Relaxed structures from a DFT study of Y on Zr's site next to a vacancy of O in ZrO2 (P21/c)

They can include metastable forms and reference structures, such as a clean host or a free molecule. Learned potentials proposed many of the starting structures, and made any amorphous part.

A periodic cell (O95YZr47, charge +1), relaxed in HSE06:
143
Lattice="-4.2653 -10.3944 -5.2491 4.2653 -10.3944 5.2491 -11.1837 5.1972 5.2491" pbc="T T T"
Zr -3.354 -10.17 -3.718
O -4.943 -9.062 -2.74
O -4.494 -11.714 -2.485
O -4.482 -6.546 -2.51
O -7.707 -9.412 -1.927
O -2.632 -14.727 -1.81
O -2.604 -9.489 -1.842
O -2.61 -4.305 -1.842
Zr -6.051 -10.609 -1.523
Zr -6.044 -5.434 -1.54
Zr -3.831 -13.209 -1.101
Zr -8.957 -8.009 -1.102
Zr -3.805 -8.014 -1.092
O -2.082 -17.419 -0.894
O -7.277 -12.054 -0.759
O -2.123 -12.109 -0.798
O -12.39 -6.912 -0.795
O -7.26 -6.88 -0.775
O -2.097 -6.891 -0.752
O -0.144 -19.463 -0.052
O -5.392 -14.334 -0.109
O -0.231 -14.326 -0.136
O -10.519 -9.13 -0.121
O -5.35 -9.129 -0.109
O -0.25 -9.149 -0.123
O -10.522 -3.929 -0.114
O -5.394 -3.946 -0.127
O -0.231 -3.942 -0.119
O -4.92 -11.663 0.133
O -10.064 -6.459 0.12
O -4.922 -6.473 0.112
O -3.065 -13.89 0.8
O -8.17 -8.728 0.756
O -2.998 -8.711 0.796
O -13.295 -3.507 0.793
O -8.197 -3.497 0.792
O -3.053 -3.537 0.787
Zr -1.315 -18.014 1.076
Zr -6.495 -12.764 1.106
Zr -1.365 -12.81 1.089
Zr -11.631 -7.586 1.089
Zr -6.493 -7.579 1.098
Zr -1.335 -7.554 1.094
Zr -11.631 -2.382 1.112
Zr -6.5 -2.381 1.101
Zr -1.367 -2.375 1.1
Zr 0.856 -10.289 1.365
Zr 0.9 -15.374 1.523
Zr -9.395 -10.183 1.523
Zr -4.232 -10.175 1.531
Zr -9.401 -4.984 1.534
Zr -4.28 -4.981 1.511
Zr 0.898 -4.963 1.526
Zr -4.252 0.208 1.519
Zr -4.26 -15.359 1.557
O -2.582 -16.561 1.798
O -2.5 -11.267 1.835
O -12.836 -6.099 1.828
O -2.572 -6.108 1.838
O -7.697 -0.894 1.835
O -7.696 -11.304 1.861
O -7.701 -6.109 1.85
O -2.581 -0.94 1.887
O -0.686 -14.281 2.486
O -5.821 -14.245 2.522
O -10.97 -9.073 2.502
O -5.793 -9.061 2.511
O -10.964 -3.868 2.514
O -5.838 -3.858 2.503
O -0.682 -3.851 2.511
O -5.822 1.329 2.515
O -0.311 -9.095 2.645
O -5.373 -16.924 2.745
O -0.192 -11.741 2.713
O -10.51 -6.545 2.729
O -5.365 -6.532 2.742
O -0.27 -6.5 2.743
O -5.364 -1.325 2.742
O -10.505 -11.703 2.752
O -5.344 -11.718 2.753
O -10.511 -1.341 2.76
O -8.644 -14.694 3.421
O -3.481 -14.697 3.401
O -8.615 -9.476 3.392
O -3.432 -9.464 3.406
O -8.656 -4.311 3.443
O -3.51 -4.275 3.398
O -8.646 0.884 3.42
Zr -6.94 -15.804 3.736
Zr -12.084 -10.611 3.707
Zr -6.917 -10.606 3.728
Zr -1.766 -10.629 3.736
Zr -12.105 -5.432 3.685
Zr -6.933 -5.414 3.728
Zr -1.84 -5.371 3.708
Zr -12.083 -0.212 3.723
Zr -6.941 -0.221 3.724
Zr -9.831 -8.035 4.13
Zr -4.691 -8.006 4.147
Zr -9.809 -13.189 4.157
Zr -4.694 -13.211 4.158
Zr 0.465 -13.225 4.16
Zr -9.843 -2.815 4.164
Zr -4.707 -2.799 4.157
Zr -9.839 2.37 4.154
Zr 0.331 -7.844 4.252
O -8.13 -12.065 4.482
O -2.978 -12.092 4.451
O 2.08 -12.081 4.531
O -8.157 -6.877 4.486
O -2.984 -6.887 4.476
O -8.139 -1.724 4.46
O -6.27 -9.113 5.133
O -6.268 -3.924 5.126
O -1.149 -9.103 5.165
O -10.988 -6.492 5.306
O -5.792 -11.653 5.373
O -0.666 -11.654 5.363
O -10.995 -11.645 5.37
O -5.812 -6.451 5.352
O -0.66 -6.463 5.379
O -10.951 -1.274 5.383
O -5.812 -1.262 5.368
O -10.912 3.886 5.425
O 1.328 -8.902 5.778
O -9.088 -8.69 6.035
O -3.926 -3.496 6.027
O -9.074 1.694 6.046
O -3.956 -8.684 6.051
O -9.11 -3.503 6.13
Zr -7.382 -7.563 6.351
Zr -2.279 -7.585 6.383
Zr -7.38 -2.374 6.356
Zr -5.149 -10.179 6.783
Zr -5.136 -4.966 6.768
O -8.587 -11.304 7.101
O -8.65 -6.054 7.096
O -3.425 -6.07 7.087
O -8.572 -0.873 7.068
O -6.67 -3.809 7.741
O -6.724 -9.076 7.754
O -6.194 -6.58 7.945
Y -7.716 -5.418 9.023

A periodic cell (O95YZr47, net moment 1 μB), relaxed in HSE06:
143
Lattice="-4.2653 -10.3944 -5.2491 4.2653 -10.3944 5.2491 -11.1837 5.1972 5.2491" pbc="T T T"
Zr -3.37 -10.168 -3.718
O -4.943 -9.066 -2.728
O -4.477 -11.736 -2.471
O -4.48 -6.535 -2.508
O -2.576 -4.22 -1.854
O -2.604 -14.701 -1.831
O -7.76 -9.518 -1.845
O -2.605 -9.488 -1.842
Zr -6.045 -10.608 -1.525
Zr -6.068 -5.439 -1.54
Zr -3.801 -13.218 -1.079
Zr -8.963 -8.026 -1.103
Zr -3.813 -8.013 -1.098
O -2.087 -17.313 -0.802
O -7.242 -12.101 -0.811
O -2.112 -12.089 -0.782
O -12.418 -6.889 -0.783
O -7.253 -6.917 -0.8
O -2.118 -6.878 -0.785
O -5.38 -14.33 -0.116
O -0.236 -14.312 -0.121
O -10.534 -9.132 -0.123
O -5.386 -9.135 -0.121
O -0.23 -9.126 -0.125
O -10.517 -3.932 -0.118
O -5.386 -3.945 -0.127
O -0.243 -3.94 -0.111
O -0.161 -19.446 -0.044
O -4.926 -11.659 0.132
O -10.075 -6.467 0.12
O -4.926 -6.461 0.114
O -3.044 -3.457 0.738
O -3.052 -13.889 0.799
O -8.197 -8.697 0.778
O -3.062 -8.686 0.786
O -13.294 -3.521 0.79
O -8.194 -3.491 0.794
Zr -1.328 -17.972 1.094
Zr -6.494 -12.775 1.097
Zr -1.346 -12.772 1.093
Zr -11.649 -7.576 1.098
Zr -6.492 -7.578 1.095
Zr -1.349 -7.576 1.096
Zr -11.631 -2.377 1.111
Zr -6.499 -2.369 1.102
Zr -1.316 -2.433 1.178
Zr -4.26 -15.375 1.532
Zr 0.909 -15.361 1.517
Zr -9.4 -10.173 1.525
Zr -4.254 -10.176 1.528
Zr 0.884 -10.184 1.529
Zr -9.4 -4.979 1.525
Zr -4.245 -4.975 1.519
Zr 0.916 -4.993 1.526
Zr -4.241 0.22 1.512
O -2.548 -16.482 1.828
O -7.695 -11.296 1.834
O -2.548 -11.289 1.834
O -12.858 -6.107 1.843
O -7.692 -6.096 1.827
O -2.541 -6.078 1.829
O -7.693 -0.891 1.835
O -2.511 -0.887 1.765
O -5.821 -14.251 2.508
O -0.684 -14.275 2.501
O -10.971 -9.055 2.503
O -5.824 -9.052 2.501
O -0.738 -9.061 2.482
O -10.962 -3.865 2.509
O -5.811 -3.859 2.493
O -0.661 -3.883 2.524
O -5.82 1.333 2.503
O -10.504 -11.709 2.748
O -0.226 -11.749 2.749
O -10.517 -6.526 2.74
O -5.352 -6.522 2.731
O -0.22 -6.534 2.746
O -5.361 -1.331 2.737
O -5.36 -16.928 2.752
O -5.365 -11.724 2.751
O -10.512 -1.336 2.754
O -8.629 -14.69 3.413
O -3.497 -14.701 3.421
O -8.63 -9.484 3.392
O -3.505 -9.506 3.421
O 1.515 -9.533 3.425
O -8.634 -4.298 3.408
O -3.475 -4.282 3.386
O -8.643 0.901 3.414
Zr -6.934 -15.809 3.729
Zr -12.076 -10.613 3.728
Zr -6.93 -10.606 3.722
Zr -1.787 -10.602 3.717
Zr -12.083 -5.417 3.721
Zr -6.929 -5.416 3.716
Zr -1.788 -5.423 3.732
Zr -12.081 -0.219 3.725
Zr -6.935 -0.217 3.721
Zr 0.375 -13.254 4.136
Zr -9.839 -8.015 4.145
Zr -4.698 -8.011 4.148
Zr 0.441 -8.011 4.15
Zr -4.691 -2.816 4.143
Zr -9.854 2.381 4.14
Zr -9.817 -13.197 4.161
Zr -4.692 -13.208 4.153
Zr -9.837 -2.825 4.157
O -8.128 -12.075 4.477
O -2.976 -12.101 4.46
O -8.138 -6.889 4.456
O -2.989 -6.901 4.455
O -8.134 -1.702 4.46
O -6.259 -9.131 5.125
O -1.121 -9.133 5.135
O -6.258 -3.932 5.116
O -5.806 -6.456 5.344
O -5.795 -11.657 5.376
O -0.639 -11.667 5.359
O -10.946 -11.627 5.368
O -10.97 -6.463 5.361
O -0.667 -6.458 5.377
O -10.952 -1.27 5.371
O -5.798 -1.265 5.363
O -11.038 3.884 5.403
O -9.062 -8.737 5.994
O -3.938 -8.685 6.04
O 1.216 -8.679 6.046
O -9.065 -3.52 6.049
O -3.923 -3.5 6.019
O -9.087 1.695 6.037
Zr -7.377 -7.572 6.348
Zr -7.36 -2.378 6.344
Zr -2.228 -7.579 6.353
Zr -5.139 -10.168 6.775
Zr -5.126 -4.986 6.771
O -8.59 -11.303 7.106
O -8.668 -6.207 7.096
O -3.406 -6.08 7.079
O -8.571 -0.902 7.083
O -6.656 -3.822 7.735
O -6.718 -9.079 7.755
O -6.179 -6.577 7.936
Y -7.801 -5.358 8.972

A periodic cell (O95YZr47, charge -1), relaxed in HSE06:
143
Lattice="-4.2653 -10.3944 -5.2491 4.2653 -10.3944 5.2491 -11.1837 5.1972 5.2491" pbc="T T T"
Zr -3.372 -10.176 -3.718
O -4.943 -9.061 -2.722
O -4.466 -11.716 -2.465
O -4.476 -6.536 -2.507
O -2.596 -14.687 -1.839
O -7.758 -9.507 -1.838
O -2.599 -9.49 -1.837
O -2.594 -4.278 -1.841
Zr -6.041 -10.613 -1.52
Zr -6.041 -5.41 -1.535
Zr -3.807 -13.213 -1.097
Zr -8.952 -8.019 -1.105
Zr -3.812 -8.017 -1.099
O -2.096 -17.294 -0.79
O -7.248 -12.101 -0.799
O -2.109 -12.091 -0.784
O -12.405 -6.899 -0.791
O -7.245 -6.902 -0.797
O -2.109 -6.895 -0.79
O -5.383 -14.322 -0.119
O -0.231 -14.316 -0.131
O -10.523 -9.132 -0.128
O -5.385 -9.133 -0.116
O -0.228 -9.132 -0.126
O -0.214 -3.966 -0.112
O -10.518 -3.936 -0.121
O -5.378 -3.939 -0.111
O -0.178 -19.457 -0.043
O -4.928 -11.659 0.136
O -10.069 -6.464 0.12
O -4.917 -6.463 0.113
O -3.051 -13.89 0.79
O -8.195 -8.69 0.784
O -3.063 -8.691 0.788
O -13.3 -3.521 0.787
O -8.196 -3.491 0.794
O -3.057 -3.472 0.784
Zr -1.328 -17.971 1.097
Zr -6.496 -12.779 1.099
Zr -1.339 -12.779 1.099
Zr -11.646 -7.577 1.093
Zr -6.489 -7.574 1.092
Zr -1.351 -7.576 1.097
Zr -11.637 -2.381 1.105
Zr -6.489 -2.377 1.096
Zr -1.353 -2.394 1.119
Zr -4.25 -15.371 1.53
Zr 0.904 -15.363 1.522
Zr -9.4 -10.174 1.524
Zr -4.253 -10.178 1.531
Zr 0.884 -10.174 1.523
Zr -9.399 -4.979 1.525
Zr -4.255 -4.971 1.516
Zr 0.905 -4.981 1.524
Zr -4.236 0.22 1.509
O -2.545 -16.48 1.834
O -7.692 -11.291 1.832
O -2.551 -11.299 1.838
O -12.84 -6.1 1.841
O -7.689 -6.091 1.825
O -2.545 -6.082 1.827
O -7.69 -0.892 1.832
O -2.52 -0.877 1.811
O -5.817 -14.254 2.506
O -0.679 -14.274 2.481
O -10.965 -9.054 2.498
O -5.824 -9.055 2.502
O -0.747 -9.06 2.481
O -10.961 -3.864 2.506
O -5.82 -3.86 2.504
O -0.661 -3.891 2.517
O -5.815 1.335 2.496
O -5.357 -16.928 2.749
O -0.215 -11.729 2.749
O -10.507 -6.528 2.742
O -5.357 -6.529 2.733
O -0.219 -6.536 2.742
O -5.359 -1.334 2.741
O -10.504 -11.706 2.752
O -5.368 -11.728 2.752
O -10.507 -1.338 2.75
O -8.629 -14.697 3.417
O -3.489 -14.694 3.42
O -8.633 -9.493 3.4
O -3.505 -9.509 3.421
O 1.533 -9.483 3.39
O -8.636 -4.304 3.411
O -3.489 -4.296 3.405
O -8.64 0.902 3.41
Zr -6.934 -15.814 3.725
Zr -12.079 -10.613 3.725
Zr -6.933 -10.611 3.725
Zr -1.781 -10.61 3.718
Zr -12.083 -5.422 3.721
Zr -6.929 -5.419 3.719
Zr -1.785 -5.41 3.721
Zr -12.079 -0.223 3.725
Zr -6.934 -0.216 3.717
Zr -9.838 -8.015 4.145
Zr -4.695 -8.012 4.149
Zr 0.439 -8.005 4.144
Zr -9.865 2.384 4.146
Zr -9.835 -13.213 4.159
Zr -4.691 -13.21 4.154
Zr 0.476 -13.202 4.166
Zr -9.836 -2.822 4.155
Zr -4.694 -2.819 4.151
O -8.128 -6.906 4.444
O -2.984 -6.906 4.449
O -8.131 -12.087 4.466
O -2.987 -12.096 4.462
O -8.13 -1.701 4.455
O -6.258 -9.134 5.126
O -1.117 -9.126 5.127
O -6.262 -3.935 5.121
O -5.805 -6.457 5.347
O -5.799 -11.659 5.374
O -0.659 -11.656 5.367
O -10.948 -11.634 5.369
O -10.968 -6.468 5.359
O -0.668 -6.447 5.376
O -10.951 -1.282 5.372
O -5.801 -1.265 5.368
O -10.959 3.893 5.422
O -9.069 -8.725 6.01
O -3.935 -8.685 6.039
O 1.218 -8.68 6.042
O -9.068 -3.507 6.035
O -3.929 -3.498 6.031
O -9.069 1.688 6.034
Zr -2.227 -7.574 6.348
Zr -7.378 -7.57 6.354
Zr -7.365 -2.38 6.352
Zr -5.136 -10.17 6.776
Zr -5.143 -4.986 6.783
O -8.65 -6.165 7.049
O -8.582 -11.305 7.095
O -3.408 -6.08 7.077
O -8.575 -0.905 7.088
O -6.654 -3.818 7.737
O -6.717 -9.085 7.752
O -6.186 -6.579 7.939
Y -7.858 -5.428 9.012

A periodic cell (O95YZr47, charge +1), relaxed in DD-r2SCAN (20.6% exact exchange):
143
Lattice="-4.2734 -10.3983 -5.2344 4.2734 -10.3983 5.2344 -11.1317 5.1992 5.2344" pbc="T T T"
Zr -3.358 -10.179 -3.71
O -4.945 -9.064 -2.729
O -4.48 -11.721 -2.486
O -4.471 -6.55 -2.511
O -7.704 -9.432 -1.907
O -2.65 -14.762 -1.783
O -2.621 -9.52 -1.815
O -2.628 -4.332 -1.816
Zr -6.035 -10.61 -1.52
Zr -6.031 -5.432 -1.536
Zr -3.824 -13.21 -1.099
Zr -8.937 -8.006 -1.099
Zr -3.798 -8.012 -1.091
O -2.058 -17.452 -0.92
O -7.241 -12.081 -0.777
O -2.1 -12.141 -0.82
O -12.337 -6.942 -0.817
O -7.225 -6.904 -0.791
O -2.074 -6.92 -0.773
O -5.384 -14.342 -0.104
O -0.237 -14.335 -0.13
O -0.256 -9.153 -0.119
O -10.496 -9.136 -0.116
O -5.342 -9.135 -0.104
O -5.387 -3.951 -0.122
O -10.497 -3.933 -0.109
O -0.238 -3.945 -0.113
O -0.143 -19.473 -0.048
O -4.896 -11.666 0.124
O -10.027 -6.46 0.113
O -4.898 -6.474 0.105
O -3.069 -13.87 0.819
O -8.16 -8.708 0.774
O -3.004 -8.689 0.814
O -13.269 -3.481 0.813
O -8.186 -3.475 0.809
O -3.06 -3.514 0.805
Zr -1.303 -18.028 1.07
Zr -6.47 -12.774 1.103
Zr -1.353 -12.82 1.084
Zr -11.591 -7.595 1.085
Zr -6.467 -7.587 1.094
Zr -1.323 -7.565 1.091
Zr -11.588 -2.387 1.107
Zr -6.474 -2.387 1.097
Zr -1.355 -2.382 1.096
Zr 0.858 -10.295 1.358
Zr -4.243 -15.37 1.55
Zr 0.904 -15.385 1.518
Zr -9.363 -10.193 1.518
Zr -4.214 -10.185 1.524
Zr -9.367 -4.992 1.528
Zr -4.261 -4.988 1.507
Zr 0.901 -4.971 1.52
Zr -4.235 0.203 1.514
O -2.554 -16.552 1.771
O -7.646 -11.283 1.835
O -2.462 -11.243 1.805
O -12.771 -6.075 1.799
O -7.654 -6.088 1.825
O -2.538 -6.088 1.812
O -7.649 -0.87 1.808
O -2.55 -0.922 1.864
O -0.682 -14.284 2.483
O -5.801 -14.249 2.519
O -10.935 -9.074 2.5
O -5.773 -9.063 2.508
O -10.928 -3.867 2.512
O -5.817 -3.858 2.501
O -0.676 -3.851 2.509
O -5.801 1.332 2.512
O -0.318 -9.1 2.635
O -5.338 -16.933 2.731
O -10.456 -11.709 2.738
O -5.308 -11.725 2.737
O -0.168 -11.746 2.701
O -10.46 -6.551 2.715
O -5.331 -6.538 2.729
O -0.248 -6.506 2.727
O -10.462 -1.343 2.744
O -5.33 -1.328 2.729
O -8.623 -14.727 3.434
O -3.472 -14.726 3.409
O -8.593 -9.505 3.404
O -3.427 -9.494 3.417
O -3.503 -4.304 3.411
O -8.626 0.859 3.432
O -8.635 -4.338 3.454
Zr -6.903 -15.805 3.725
Zr -12.034 -10.611 3.696
Zr -6.879 -10.605 3.716
Zr -1.743 -10.627 3.724
Zr -12.053 -5.43 3.672
Zr -6.897 -5.411 3.718
Zr -1.816 -5.37 3.698
Zr -12.033 -0.207 3.712
Zr -6.905 -0.216 3.714
Zr -9.764 -13.189 4.143
Zr -4.663 -13.211 4.144
Zr 0.477 -13.227 4.147
Zr -9.788 -8.034 4.117
Zr -4.662 -8.004 4.136
Zr -9.799 -2.811 4.149
Zr -4.677 -2.796 4.144
Zr -9.797 2.379 4.141
Zr 0.353 -7.847 4.231
O -8.066 -12.097 4.445
O -2.932 -12.122 4.415
O -2.939 -6.915 4.442
O -8.08 -1.75 4.426
O 2.108 -12.108 4.497
O -8.097 -6.904 4.453
O -6.238 -9.119 5.124
O -6.236 -3.928 5.117
O -1.127 -9.108 5.153
O -0.635 -11.656 5.341
O -10.934 -11.65 5.347
O -10.929 -6.493 5.283
O -5.766 -6.452 5.332
O -5.767 -1.26 5.347
O -5.744 -11.654 5.35
O -0.628 -6.463 5.357
O -10.891 -1.272 5.361
O -10.853 3.89 5.401
O 1.345 -8.901 5.764
O -9.056 -8.669 6.039
O -3.908 -3.472 6.032
O -3.937 -8.662 6.055
O -9.076 -3.483 6.131
O -9.043 1.722 6.051
Zr -7.334 -7.57 6.334
Zr -7.332 -2.381 6.339
Zr -2.245 -7.592 6.364
Zr -5.095 -4.973 6.749
Zr -5.107 -10.187 6.763
O -3.367 -6.046 7.043
O -8.501 -0.847 7.025
O -8.515 -11.282 7.057
O -8.583 -6.037 7.057
O -6.68 -9.075 7.738
O -6.623 -3.805 7.723
O -6.141 -6.58 7.919
Y -7.665 -5.41 8.997

A periodic cell (O95YZr47, net moment 1 μB), relaxed in DD-r2SCAN (20.6% exact exchange):
143
Lattice="-4.2734 -10.3983 -5.2344 4.2734 -10.3983 5.2344 -11.1317 5.1992 5.2344" pbc="T T T"
Zr -3.375 -10.178 -3.707
O -4.946 -9.066 -2.714
O -4.467 -11.742 -2.471
O -4.467 -6.539 -2.505
O -2.621 -14.732 -1.802
O -7.762 -9.546 -1.818
O -2.621 -9.516 -1.815
O -2.587 -4.24 -1.832
Zr -6.032 -10.607 -1.52
Zr -6.053 -5.434 -1.534
Zr -3.795 -13.218 -1.076
Zr -8.942 -8.023 -1.1
Zr -3.807 -8.011 -1.094
O -2.064 -17.348 -0.822
O -7.205 -12.131 -0.83
O -2.09 -12.119 -0.8
O -12.365 -6.917 -0.801
O -7.214 -6.946 -0.821
O -2.098 -6.903 -0.802
O -5.372 -14.338 -0.109
O -0.242 -14.322 -0.114
O -10.511 -9.138 -0.115
O -5.377 -9.141 -0.114
O -0.237 -9.132 -0.117
O -10.495 -3.937 -0.111
O -5.375 -3.946 -0.119
O -0.25 -3.944 -0.104
O -0.168 -19.459 -0.038
O -4.903 -11.661 0.125
O -10.037 -6.467 0.114
O -4.904 -6.46 0.109
O -3.059 -13.868 0.82
O -8.187 -8.675 0.797
O -3.068 -8.664 0.806
O -13.271 -3.499 0.809
O -8.185 -3.467 0.813
O -3.045 -3.44 0.756
Zr -1.319 -17.984 1.093
Zr -6.468 -12.785 1.095
Zr -1.336 -12.783 1.092
Zr -11.609 -7.585 1.096
Zr -6.467 -7.586 1.092
Zr -1.339 -7.583 1.094
Zr -11.591 -2.384 1.107
Zr -6.474 -2.376 1.1
Zr -1.307 -2.437 1.174
Zr -4.242 -15.386 1.528
Zr 0.911 -15.373 1.513
Zr -9.368 -10.182 1.521
Zr -4.236 -10.185 1.524
Zr 0.884 -10.193 1.526
Zr -9.367 -4.986 1.52
Zr -4.227 -4.983 1.516
Zr 0.918 -5 1.523
Zr -4.224 0.215 1.509
O -2.48 -0.864 1.741
O -2.513 -16.461 1.801
O -7.647 -11.276 1.806
O -2.516 -11.268 1.808
O -12.796 -6.085 1.818
O -7.643 -6.072 1.799
O -2.508 -6.057 1.805
O -7.645 -0.866 1.809
O -5.801 -14.255 2.508
O -0.677 -14.278 2.502
O -10.937 -9.057 2.504
O -5.804 -9.054 2.501
O -0.733 -9.06 2.483
O -10.928 -3.865 2.509
O -5.792 -3.858 2.493
O -0.656 -3.881 2.525
O -5.801 1.336 2.504
O -5.326 -16.937 2.738
O -0.209 -11.757 2.734
O -10.455 -11.716 2.735
O -5.331 -11.731 2.737
O -10.467 -6.531 2.727
O -5.318 -6.528 2.718
O -0.2 -6.538 2.733
O -10.462 -1.34 2.74
O -5.327 -1.334 2.724
O -8.609 -14.721 3.425
O -3.491 -14.733 3.434
O 1.498 -9.57 3.443
O -8.608 -9.513 3.402
O -3.498 -9.535 3.433
O -8.613 -4.325 3.421
O -3.469 -4.309 3.399
O -8.621 0.875 3.427
Zr -6.897 -15.81 3.718
Zr -12.025 -10.613 3.718
Zr -6.894 -10.606 3.712
Zr -1.766 -10.601 3.708
Zr -12.032 -5.414 3.711
Zr -6.893 -5.413 3.706
Zr -1.766 -5.421 3.723
Zr -12.029 -0.215 3.714
Zr -6.899 -0.213 3.712
Zr 0.393 -13.251 4.128
Zr -9.776 -13.199 4.149
Zr -4.663 -13.208 4.142
Zr -9.795 -8.014 4.134
Zr -4.669 -8.009 4.137
Zr 0.456 -8.01 4.139
Zr -9.793 -2.822 4.146
Zr -4.662 -2.812 4.133
Zr -9.809 2.386 4.13
O -8.07 -12.105 4.443
O -2.932 -12.131 4.426
O -8.078 -6.917 4.421
O -2.944 -6.928 4.422
O -8.075 -1.728 4.427
O -6.227 -9.137 5.117
O -1.106 -9.138 5.128
O -6.227 -3.937 5.109
O -0.611 -11.667 5.34
O -10.887 -11.632 5.347
O -10.91 -6.464 5.341
O -5.761 -6.456 5.325
O -5.753 -1.264 5.343
O -5.75 -11.66 5.354
O -0.636 -6.459 5.356
O -10.891 -1.269 5.351
O -10.974 3.882 5.382
O -9.027 -8.719 5.995
O -3.92 -8.664 6.045
O -3.905 -3.477 6.025
O -9.054 1.719 6.043
O 1.217 -8.656 6.054
O -9.034 -3.498 6.056
Zr -7.327 -7.581 6.328
Zr -2.196 -7.587 6.337
Zr -7.313 -2.385 6.328
Zr -5.098 -10.178 6.756
Zr -5.087 -4.993 6.754
O -3.352 -6.059 7.039
O -8.501 -0.878 7.043
O -8.52 -11.287 7.067
O -8.6 -6.187 7.055
O -6.673 -9.081 7.739
O -6.614 -3.822 7.72
O -6.126 -6.582 7.911
Y -7.749 -5.362 8.953

A periodic cell (O95YZr47, charge -1), relaxed in DD-r2SCAN (20.6% exact exchange):
143
Lattice="-4.2734 -10.3983 -5.2344 4.2734 -10.3983 5.2344 -11.1317 5.1992 5.2344" pbc="T T T"
Zr -3.379 -10.186 -3.706
O -4.948 -9.062 -2.707
O -4.457 -11.723 -2.464
O -4.466 -6.541 -2.504
O -2.615 -14.72 -1.809
O -7.763 -9.537 -1.808
O -2.618 -9.519 -1.808
O -2.613 -4.306 -1.812
Zr -6.031 -10.613 -1.514
Zr -6.029 -5.407 -1.528
Zr -3.804 -13.213 -1.093
Zr -8.933 -8.017 -1.1
Zr -3.808 -8.015 -1.095
O -2.076 -17.329 -0.809
O -7.213 -12.132 -0.817
O -2.089 -12.122 -0.802
O -12.355 -6.928 -0.808
O -7.21 -6.931 -0.816
O -2.09 -6.924 -0.808
O -5.377 -14.33 -0.111
O -0.239 -14.325 -0.121
O -10.502 -9.139 -0.119
O -5.379 -9.139 -0.107
O -0.237 -9.138 -0.118
O -0.222 -3.97 -0.103
O -10.497 -3.94 -0.113
O -5.372 -3.943 -0.103
O -0.186 -19.47 -0.037
O -4.907 -11.662 0.13
O -10.033 -6.465 0.114
O -4.897 -6.463 0.108
O -3.06 -13.87 0.812
O -8.188 -8.668 0.806
O -3.071 -8.669 0.809
O -13.279 -3.498 0.808
O -8.19 -3.467 0.816
O -3.065 -3.45 0.806
Zr -1.321 -17.984 1.097
Zr -6.472 -12.789 1.098
Zr -1.331 -12.79 1.098
Zr -11.608 -7.586 1.092
Zr -6.466 -7.583 1.091
Zr -1.343 -7.584 1.095
Zr -11.598 -2.387 1.103
Zr -6.465 -2.384 1.094
Zr -1.345 -2.398 1.115
Zr -4.234 -15.383 1.527
Zr 0.904 -15.375 1.52
Zr -9.369 -10.183 1.522
Zr -4.237 -10.187 1.528
Zr 0.885 -10.183 1.52
Zr -9.369 -4.987 1.522
Zr -4.24 -4.979 1.514
Zr 0.904 -4.989 1.522
Zr -4.223 0.216 1.509
O -2.513 -16.461 1.809
O -7.646 -11.27 1.806
O -2.52 -11.279 1.813
O -12.78 -6.079 1.816
O -7.641 -6.066 1.799
O -2.513 -6.06 1.802
O -7.643 -0.868 1.807
O -2.49 -0.852 1.788
O -5.8 -14.258 2.507
O -0.675 -14.277 2.484
O -10.933 -9.056 2.5
O -5.806 -9.057 2.503
O -0.745 -9.059 2.482
O -10.928 -3.864 2.507
O -5.803 -3.859 2.505
O -0.659 -3.889 2.518
O -5.798 1.337 2.498
O -5.325 -16.937 2.736
O -10.457 -11.714 2.739
O -5.336 -11.735 2.739
O -0.199 -11.738 2.735
O -10.46 -6.534 2.729
O -5.325 -6.534 2.721
O -0.201 -6.541 2.73
O -10.459 -1.341 2.737
O -5.327 -1.337 2.729
O -8.611 -14.728 3.431
O -3.486 -14.726 3.434
O -8.615 -9.524 3.414
O -3.501 -9.539 3.435
O 1.516 -9.52 3.408
O -8.618 -4.333 3.426
O -3.486 -4.324 3.42
O -8.62 0.876 3.423
Zr -6.899 -15.816 3.716
Zr -12.03 -10.614 3.717
Zr -6.898 -10.611 3.716
Zr -1.761 -10.609 3.709
Zr -12.034 -5.419 3.712
Zr -6.895 -5.417 3.711
Zr -1.765 -5.408 3.713
Zr -12.03 -0.218 3.716
Zr -6.899 -0.212 3.709
Zr -9.795 -13.214 4.149
Zr -4.664 -13.21 4.143
Zr -9.797 -8.014 4.135
Zr -4.668 -8.011 4.138
Zr 0.452 -8.005 4.134
Zr -9.795 -2.818 4.144
Zr -4.667 -2.816 4.141
Zr -9.822 2.388 4.137
Zr 0.491 -13.2 4.158
O -8.073 -12.119 4.433
O -2.944 -12.127 4.429
O -8.068 -6.938 4.408
O -2.941 -6.934 4.417
O -8.073 -1.728 4.422
O -6.228 -9.14 5.119
O -1.104 -9.132 5.121
O -6.233 -3.94 5.115
O -0.631 -11.657 5.348
O -10.89 -11.639 5.35
O -10.909 -6.469 5.339
O -5.761 -6.457 5.328
O -5.757 -1.264 5.349
O -5.755 -11.662 5.354
O -0.639 -6.448 5.355
O -10.893 -1.28 5.352
O -10.898 3.893 5.4
O -9.038 -8.703 6.016
O -3.919 -8.664 6.045
O 1.217 -8.658 6.05
O -9.04 -3.482 6.043
O -3.914 -3.475 6.038
O -9.038 1.712 6.041
Zr -7.33 -7.58 6.336
Zr -2.197 -7.582 6.332
Zr -7.319 -2.386 6.336
Zr -5.097 -10.18 6.759
Zr -5.105 -4.993 6.766
O -8.577 -6.138 7.004
O -3.356 -6.058 7.037
O -8.506 -0.881 7.048
O -8.513 -11.285 7.055
O -6.674 -9.086 7.738
O -6.615 -3.818 7.724
O -6.132 -6.585 7.913
Y -7.801 -5.427 8.988
